{"compound": "Ag10 F1 O16 P4 Tc1", "space_group": "I-4", "method": "HSE06 hybrid DFT", "theoretical lowest direct bandgap [eV]": 2.50}
{"compound": "LiCdInI4", "space_group": "Pnma", "method": "HSE06 hybrid DFT", "theoretical lowest direct bandgap [eV]": 2.91, "theoretical E_g (with SOC) [eV]": 2.56}
{"compound": "O9 V5", "space_group": "P-1", "method": "r2SCANh", "theoretical lowest direct bandgap [eV]": 1.31, "theoretical density [g cm⁻³]": 4.27, "formation energy ΔE_cp relative to the most competing phases [meV per atom]": 90, "experiment": "band gap = 0.2 eV"}
{"compound": "Li7 Nb1 O6", "space_group": "R3", "method": "HSE06 hybrid DFT", "theoretical lowest direct bandgap [eV]": 5.70, "theoretical density [g cm⁻³]": 3.10, "formation energy ΔE_cp relative to the most competing phases [meV per atom]": 37}
{"compound": "spinel Mg2GeO4", "method": "HSE06 hybrid DFT", "theoretical lowest direct bandgap [eV]": 5.25, "theoretical E_g (with SOC) [eV]": 5.24, "theoretical density [g cm⁻³]": 4.39, "formation energy ΔE_cp relative to the most competing phases [meV per atom]": -14, "experiment": "density = 4.38 g/cm³ (spinel); Mg2GeO4 (spinel, Fd-3m): optical gap = 5.1 eV (film, spectroscopic ellipsometry)"}
{"compound": "Ag2 Cd1 S3 Si1 Te1", "space_group": "Cm", "method": "HSE06 hybrid DFT", "theoretical lowest direct bandgap [eV]": 1.72, "theoretical E_g (with SOC) [eV]": 1.50}
{"compound": "Bi1 O9 V3", "space_group": "C2221", "method": "HSE06 hybrid DFT", "theoretical lowest direct bandgap [eV]": 4.06, "theoretical E_g (with SOC) [eV]": 3.81}
{"compound": "corundum-type Mg4Nb2O9", "method": "r2SCAN meta-GGA", "theoretical lowest direct bandgap [eV]": 4.14}
{"compound": "Mg13 O14 Ti3", "space_group": "Pm-3m", "method": "HSE06 hybrid DFT", "theoretical lowest direct bandgap [eV]": 1.58}
{"compound": "Ga2 Ni6 O9", "space_group": "R-3", "method": "r2SCAN+U", "theoretical lowest direct bandgap [eV]": 3.25}
{"compound": "N4 P2 Sn1", "space_group": "Pna21", "method": "HSE06 hybrid DFT", "theoretical lowest direct bandgap [eV]": 3.47, "theoretical E_g (with SOC) [eV]": 3.30}
{"compound": "Ba3 Pt1 S6 Zr1", "space_group": "C2/c", "method": "HSE06 hybrid DFT", "theoretical lowest direct bandgap [eV]": 2.21}
{"compound": "B2 Ba3 O12 Ti3", "space_group": "P-62m", "method": "HSE06 hybrid DFT", "theoretical lowest direct bandgap [eV]": 4.17, "theoretical E_g (with SOC) [eV]": 3.75, "theoretical density [g cm⁻³]": 5.03, "formation energy ΔE_cp relative to the most competing phases [meV per atom]": 21}
{"compound": "LiSi2BO6", "space_group": "C2", "method": "HSE06 hybrid DFT", "theoretical lowest direct bandgap [eV]": 8.19}
{"compound": "Cu1 Li1 S3 Si1", "space_group": "P42/mnm", "method": "HSE06 hybrid DFT", "theoretical lowest direct bandgap [eV]": 3.18}
{"compound": "ordered Rb0.5K0.5NbTe2", "space_group": "P-3m1", "method": "HSE06 hybrid DFT", "theoretical lowest direct bandgap [eV]": 1.04, "theoretical E_g (with SOC) [eV]": 0.90}